Calculations on the gas-phase dissociation LaMe⁺ → La + CH3⁺ with ωB97M-V//ωB97X-D3(BJ) (remark: not checked against measurements; an atom's spin-orbit lowering may be too small) yield a 0 K dissociation energy of 7.05 eV.